Calculated properties

1. orthorhombic LaYTe2N6 (space group Amm2, No. 38): PET-OMAD-S (machine-learned potential) formation energy per atom 0.2 eV atom⁻¹
2. hexagonal TiCuIn (space group P63/mmc, No. 194): mBEEF formation energy per atom -0.2 eV atom⁻¹
3. rhombohedral ordered Mg0.5Cd0.5Se (space group R3m, No. 160): WC formation energy per atom -0.9 eV atom⁻¹
4. hexagonal MoPtCu (space group P-6m2, No. 187): SCAN+rVV10 formation energy per atom -0.2 eV atom⁻¹
5. cubic TiRhCuPb (space group F-43m, No. 216): HSE06 formation energy per atom -0.3 eV atom⁻¹
6. tetragonal AgGaSe2 (space group P-4m2, No. 115): r2SCAN formation energy per atom -0.5 eV atom⁻¹; vs observed: AgGaSe2 (I-42d): formation enthalpy -239.4 kJ/mol (298 K, EMF)
7. CuAl2 (space group P2/m): HSE06 (remark: doubtful: it includes the strain energy of another functional's geometry) formation energy per atom -0.1 eV atom⁻¹; vs observed: CuAl2 (θ, I4/mcm): formation enthalpy -40.2 kJ/mol, or -0.139 eV/atom
8. orthorhombic W4Si3C (space group Fmm2, No. 42): PBEsol formation energy per atom 0.1 eV atom⁻¹
9. hexagonal Hf6NiSb2 (space group P-62m, No. 189): WC (remark: doubtful: it includes the strain energy of another functional's geometry) formation energy per atom -0.5 eV atom⁻¹
10. monoclinic SnCd3STe3 (space group Pm, No. 6): N12 formation energy per atom -0.2 eV atom⁻¹
11. CuHfN2 (space group P3m1): RPA@r2SCAN formation energy per atom -0.6 eV atom⁻¹
12. tetragonal SrHg2Sn2 (space group I4/mmm, No. 139): LAK (remark: doubtful: it includes the strain energy of another functional's geometry) formation energy per atom 0.0 eV atom⁻¹
13. hexagonal TiPdS2 (space group P-6m2, No. 187): PBEsol formation energy per atom -1.0 eV atom⁻¹
14. tetragonal YPdZnGa2 (space group I-4m2, No. 119): PBEsol formation energy per atom -0.7 eV atom⁻¹
15. LaAs2O4I (space group P4/mmm): HSE06 formation energy per atom -1.5 eV atom⁻¹
16. tetragonal MgLa3Y2 (space group P4/mmm, No. 123): r2SCAN (remark: doubtful: it relaxed to a cell whose proportions differ from the given one's by over 8%) formation energy per atom 0.0 eV atom⁻¹
17. tetragonal HfPt4 (space group I4/m, No. 87): SevenNet-l3i5 (machine-learned potential) formation energy per atom -0.9 eV atom⁻¹
18. antiperovskite Mn3AgN (space group Pm-3m): PBEsol (remark: not the ground state) formation energy per atom -0.1 eV atom⁻¹
19. tetragonal YAg3P (space group P4mm, No. 99): mBEEF formation energy per atom -0.4 eV atom⁻¹
20. Y3AgAl5 (space group P-62m): LDA formation energy per atom -0.5 eV atom⁻¹
21. tetragonal Rb2CaCl2Br2 (space group I4/mmm, No. 139): HSE06 formation energy per atom -2.2 eV atom⁻¹
22. tetragonal Ca2PtNiGe2 (space group P-4m2, No. 115): AM05 formation energy per atom -0.6 eV atom⁻¹
23. tetragonal LaPd2Au4 (space group I4/mmm, No. 139): r2SCAN-L (remark: doubtful: it includes the strain energy of another functional's geometry) formation energy per atom -0.5 eV atom⁻¹
24. monoclinic ordered HfS1.5Se0.5 (space group Pm, No. 6): rVV10 formation energy per atom -1.6 eV atom⁻¹
25. trigonal MgYCu2Si2 (space group P-3m1, No. 164): vdW-DF-C09 (remark: doubtful: it includes the strain energy of another functional's geometry) formation energy per atom -0.5 eV atom⁻¹
26. rhombohedral In3BPSb3 (space group R3m, No. 160): PET-OMat-S (machine-learned potential) formation energy per atom 0.2 eV atom⁻¹
27. trigonal Cu2Ag (space group P-3m1, No. 164): HSE06 formation energy per atom 0.1 eV atom⁻¹
28. rhombohedral FrPtCl6 (space group R-3m, No. 166): r2SCAN-L formation energy per atom -0.9 eV atom⁻¹
29. rhombohedral ZnPtO3 (space group R3c, No. 161): r2SCAN+D3(BJ) formation energy per atom -1.0 eV atom⁻¹
30. cubic Ge3P4 (space group Fd-3m, No. 227): r2SCAN formation energy per atom 0.3 eV atom⁻¹
31. rhombohedral BiTlF6 (space group R-3, No. 148): PBEsol formation energy per atom -2.1 eV atom⁻¹
32. triclinic AlIn4P4Sb (space group P1, No. 1): HSE06 formation energy per atom -0.4 eV atom⁻¹